DFT results

DFT (PBEsol) gives monoclinic K2HgCl4 [No. 12] an electron effective mass m* of 0.45 m_0.

DFT (PBEsol) gives orthorhombic YGe3 [No. 63] (+2.4% (010) biaxial strain, out-of-plane dimension fixed) an average nearest-neighbour interatomic distance of 2.636 Å, a minimum distance from Y to its nearest neighbors of 2.980 Å and a longest center-to-vertex distance in the Y coordination polyhedron of 3.244 Å.